DFT results

Q: What does r²SCAN+rVV10 give for Rb₂RhCl₆ (Fm3̄m)?
A: The permittivity at 633 nm (ε1) is 3.7 and the permittivity at 633 nm (ε2) is 0.08.

Task: estimate the r2SCAN result for YAl₂Ge₂ (P3̄m1).
Answer: electrons per atom (filled shells, Ge 4p) 3.2 and band centre from the Fermi level (filled shells, Ge 4p) -3.74 eV

Task: estimate the r²SCAN+rVV10 result for Sn₄BiSb₂ (R3̄m).
Answer: mean Bader charge (Sn) 0.28 e, mean Bader charge (Bi) -0.31 e and mean Bader charge (Sb) -0.41 e

Q: What does r2SCAN give for V12Co (R-3m)?
A: The field gradient Vzz (Co) is -2.85 ×10²¹ V/m², the field gradient's asymmetry (Co) is 0.00, the quadrupole coupling size (Co) is 29.0 MHz and the highest NQR line (Co) is 6.21 MHz.